First-principles data

1. Sc3CoCu2 in Cmmm, (010) facet, 20.2 Å film: HSE12s mean density of states in a window of roughly ±0.2 eV centred on EF 0.615 states/eV per atom, spin polarisation of the electronic states near the Fermi level -10.85 %, largest local spin magnetic moment μ_spin 1.774 μ_B
2. BiSO3F in P2_1/m, (010) facet, 10.6 Å film: HSE12+SOC computed smallest direct gap 3.515 eV